r2SCAN predicts that the Si0.5Ge0.5/amorphous Ti0.50(Si,Ge)0.50 interface (sample 2) with Ga in place of Si at site 1 of layer 3 (neighboring atoms: 2 Ge and 2 Si) has a volume expansion caused by the dopant of -3.61 Å³, a residual energy E_res after removing the dopant of 0.0032 eV and an absolute value of the volume change that persists after the dopant is removed of 1.1 Å³.
r2SCAN predicts that B for Si in plane 4 (site 1, with 4 Si as neighbours) at a contact of amorphous Ti0.50Si0.50 on Si, sample 23 has a volume expansion caused by the dopant of -11.2 Å³, a residual energy E_res after removing the dopant of 0.00032 eV and an absolute value of the volume change that persists after the dopant is removed of 0.061 Å³.